Simulation summary

compound, case, theory, remark, EA [eV]
CoCl2 (cobaltous chloride), ultrathin sheet, HSE06, -, 3.90
Sc2SSe2, ultrathin sheet, HSEsol, -, 4.84
GeSSe, ultrathin sheet, optB88-vdW, doubtful, 5.87
HfSTe, "ultrathin sheet, both in-plane lattice constants changed by +2.4%", PBEsol, -, 4.66
Cu2WS2Se2, "sheet, -1.6% biaxial strain in its plane", PW91, doubtful, 3.96
ZrTiS6, "sheet, +3% biaxial strain in its plane", PBEsol, doubtful, 5.18
PbPtSe4, "ultrathin sheet, lattice fixed to that of SnPtSe4", PBE, -, 5.21
InSbSe3, ultrathin sheet, LDA, doubtful, 5.21
NiCl2, sheet, HSE06, -, 3.88
AsTaSe4, ultrathin sheet, r2SCAN, doubtful, 5.27
Sc2SeTe2, ultrathin sheet, LDA, doubtful, 4.92
HfSn3Se6S2, "ultrathin sheet, both in-plane lattice constants changed by +0.75%", r2SCAN, -, 5.88
Hf2SSe3, "ultrathin sheet, both in-plane lattice constants changed by +1.5%", PBEsol, -, 5.10
NiV2O6 (nickel(II) metavanadate), "ultrathin sheet, both in-plane lattice constants changed by +1.5%", PBEsol+U, -, 4.43
BiSbGa2Te6, "ultrathin sheet, both in-plane lattice constants changed by +6%", HSE06@PBE, doubtful, 4.77
ScSnSbS4, ultrathin sheet, PBE, doubtful, 4.32
W2MoTe2SSe3, "ultrathin sheet, both in-plane lattice constants changed by +0.75%", HSE06@PBE, doubtful, 3.31
MoSe2 (molybdenum(IV) selenide), ultrathin sheet, PBEsol, -, 3.78
VReS4, "sheet, -2% biaxial strain in its plane", BLYP, -, 4.02
WSeTe, "sheet, +2.4% biaxial strain in its plane", PBEsol, doubtful, 4.19
MgZnBr4, "ultrathin sheet, lattice fixed to that of MgCdBr4", PBEsol, -, 3.84
WMoSe4, ultrathin sheet, HSE06@PBE, -, 3.36
SnSiS2Se2, "ultrathin sheet, both in-plane lattice constants changed by -1.2%", PBEsol+D3(BJ), doubtful, 5.32
WMoS4, "ultrathin sheet, uniaxial strain of +2% in the sheet plane, transverse to the shortest primitive vector", HSE03, -, 4.04